First-principles data

optB88-vdW//rev-vdW-DF2 predicts that the reaction 2 Ru(chd)(CO)3(g) + 3 SiH3N(CH3)2(g) → Ru2Si3(s) + 2 C6H6(g) + 3 CH3NCH2(g) + 6 CO(g) + 8 H2(g) (chd: 1,3-cyclohexadiene) (remark: this method missed its lab check, putting depositions too far uphill) has an electronic contribution to the reaction energy of 6.26 eV, a ΔG at 200 °C with each gas at 1 bar of -3.90 eV, a ΔG at 300 °C with each gas at 1 bar of -5.71 eV and a ΔG at 400 °C with each gas at 1 bar of -7.52 eV.
r²SCAN ΔSCF on r²SCAN+rVV10 geometries predicts that a C atom (bonded to 3 H and Ga) of gaseous methylgallium (GaMe) (isolated molecule) (remark: its lab check passed, but lacked some of these elements) has a C 1s ionization potential (IP, relative to vacuum, aligned to one experimental line) of 289.28 eV, a C 1s binding energy shift relative to C bonded to 4 H in gas-phase CH$_{4}$ of -1.56 eV, an initial-state contribution to the carbon 1s chemical shift from carbon with 4 bonded hydrogen neighbours in CH$_{4}$ vapour of -0.43 eV and a C 1s BE shift due to final-state effects, referenced to C with 4 bonded H neighbors in CH$_{4}$ vapor of -1.13 eV.
RPBE//rev-vdW-DF2 predicts that the reaction NH* + O* → OH* + N* on Ni/Si-terminated NiSi(010) (axes b < a < c) (remark: not checked against measurements) has a surface reaction energy ΔE, each adsorbate in its own cell of 0.63 eV.
transition-state theory on rev-vdW-DF2//r²SCAN+rVV10 gives the reaction O-H* + HfCl4 → O-HfCl3* + HCl (first ligand exchange) on Si(100)-(2×1) with one OH and one H per dimer, all OH on the same side of the dimer row (1.18 nm² cell) (remark: r2SCAN+rVV10 missed its lab check on barriers) a log₁₀ of the rate of crossing the barrier from the gas, per free site, in s⁻¹, at p = 1 Torr and T = 300 °C of 4.0, a log₁₀ of the rate of crossing the barrier from the gas, per free site, in s⁻¹, at p = 1 Torr and T = 400 °C of 3.5, a log10 of the rate constant in s⁻¹ from the adsorbed state at 100 °C of 5.7, a log10 of the rate constant in s⁻¹ from the adsorbed state at 200 °C of 7.2, a log10 of the rate constant in s⁻¹ from the adsorbed state at 300 °C of 8.2 and a log10 of the rate constant in s⁻¹ from the adsorbed state at 400 °C of 8.9.
PBE0-D3(BJ)//ωB97X-D3(BJ) gives gaseous IrH(CO) (name: carbonylhydridoiridium) (remark: not checked against measurements) a vertical IP of 8.31 eV, an adiabatic ionization energy of 8.27 eV, a vertical EA of 1.06 eV and a vertical detachment energy of the anion of 2.59 eV.
ωB97M-V//PBE0-D3(BJ) gives the gas-phase reaction Ge(dmamp)2 + H2O → Ge(OH)(dmamp) + Hdmamp (dmamp: 1-dimethylamino-2-methyl-2-propoxo) (remark: not checked against measurements; the barrier from the reactants' complex may be much higher) a ΔH^‡ at 298 K for one step, referenced to isolated reactants of 59.5 kJ/mol, a single-step Gibbs energy of the transition state relative to separated reactants at 298 K and 1 bar of 104 kJ/mol, a single-step Gibbs energy of the transition state relative to separated reactants at 500 K and 1 bar of 137 kJ/mol and a single-step Gibbs energy of the transition state relative to separated reactants at 700 K and 1 bar of 169 kJ/mol.
PBEsol ΔSCF on HSE06 geometries predicts that an O atom (bonded to 2 Si at 1.59 to 1.72 Å with an angle of 131°; 2.3 Å from the defect's centre; 1.2 Å into the amorphous SiO2 from the interface) at interstitial H (charge -1; 0.1 Å into the Si from the interface) in a stack of SiO$_{2}$ on (110)-oriented Si (remark: atoms' shifts narrowly missed their lab check; one small model of the interface) has a ΔE$_{B}$(O 1s) referenced to the average line position inside the a-SiO$_{2}$ layer without the defect of -2.14 eV, an initial-state contribution to the O 1s core-level shift relative to the mean line position inside defect-free amorphous SiO$_{2}$ of -1.04 eV and a core-hole relaxation contribution to the O 1s chemical shift vs. the defect-free a-SiO$_{2}$ interior average of -1.10 eV.
LDA + Kubo-Greenwood on PBEsol geometries gives a random distribution of Au on the Al sublattice of AuAl [P2$_{1}$/m] (6.0 per 100 lattice sites, or 12% of the Al sites, atoms at rest, averaged over directions) (remark: not checked against measurements; the perfect host distorts too; a cell changed shape, which a film might not allow) a residual resistivity ρ$_{0}$ of 26.7 μΩ-cm and a ratio of residual resistivity ρ$_{0}$ to defect content of 4.5 μΩ cm per % of sites.
GGA-PBEsol predicts that planar-constrained hexagonal h-Al$_{0.83}$Sc$_{0.17}$N with 8.33% of the cations replaced by Gd (stress-free, one quasi-random Al36Sc8Gd4N48 cell) (remark: not checked against measurements) has an energy referenced to the wurtzite polymorph of 128.6 meV per formula unit.
PBE0-D3(BJ)/SMD//B3LYP-D4 predicts that water attack on SiH(GeH$_{3}$)$_{2}$–H (molecular model of SiGe) with Si–H bond scission in the aqueous phase (3 further explicit waters, in pure water, direct path with no adduct) (remark: this method missed its lab check) has a maximum Gibbs energy rise from the reactants or any minimum to a later transition state at 25 °C of 123.1 kJ/mol and a common logarithm of the transition-state theory (TST) rate per bond per second in pure water at 25 °C of -8.8.
GGA-PBEsol predicts that copper at the coincidence-lattice interface of rhodium (111) with the nitrogen-terminated (111) face of TiN (one solute atom per 1.00 nm², matched at 16:13 surface cells, rotated by 13.9°, TiN strained by -0.4% and -0.4%) (remark: the same calculation in r2SCAN missed its lab check; an idealized interface, with no sites tried inside the TiN) has a ΔW$_{sep}$ per solute atom (Rice-Wang), solute on the Rh fracture surface, negative for embrittlement of 0.04 eV.
harmonic transition-state theory on RPBE//rev-vdW-DF2 gives *AlH$_{2}$Cl → *AlHCl + *H on RuAl(100) (Al-terminated) a log10(k$_{f}$/s⁻¹) at 200 °C of 3.5, a log10(k$_{f}$/s⁻¹) at 300 °C of 5.2, a log10(k$_{f}$/s⁻¹) at 400 °C of 6.4, a log10 of the reverse rate coefficient in s⁻¹ per surface site at 300 °C, for unit coverages of the reacting species of 9.3 and a log10 of the probability of reaction per surface impingement from the gas at 300 °C of 0.0.
r²SCAN+rVV10 gives AbA/BcB/AbA/CaC/AbA-stacked 5-layer WS$_{2}$ (sites lettered from the bottom, anions in capitals) (remark: not checked against measurements) an avg. ESP at layer 5 atoms minus avg. ESP at layer 4 atoms (bottom-up numbering) of -60.5 mV and a Δn$_{e}$ transferred upwards from layer 4 to layer 5 of 1.73 ×10¹² cm⁻².
r²SCAN gives an O atom (bonded to 3 In and 1 Zn; 2.85 Å from the defect) at an O vacancy (charge 0; the missing O was bonded to 2 In and 2 Zn; nearest metals In at 1.5 Å, Zn at 2.3 Å, In at 2.3 Å, Zn at 3.3 Å and Ga at 3.4 Å) in a-InGaZnO$_{4}$ (low density, 5.24 g/cc) (remark: such values missed their lab check; a learned potential made the glass) a ¹⁷O QCC (C_Q) of 2.70 MHz and an electric field gradient asymmetry parameter of 0.27.
r²SCAN gives beryllium- and titanium-codoped wurtzite GaN, with 12.5% and 12.5% of cation sites occupied, respectively (stress-free, one quasi-random Ga36Be6Ti6N48 cell) (remark: not checked against measurements) a kt² of 2.3 %.
rev-vdW-DF2//r²SCAN+rVV10 predicts that adsorbed SiH$_{4}$ on a-Si$_{2}$N$_{2}$O with coverages of 1.7 nm⁻² NH$_{2}$, 3.4 nm⁻² OH and 3.4 nm⁻² NH (coverage 0.85 per nm², intact) (remark: not checked against measurements; one small patch, and a learned potential made the glass; the surface is metastable, as it has a lower form) has an E$_{slab}$+ads − E$_{slab}$ − E$_{ads}$,free of -0.25 eV.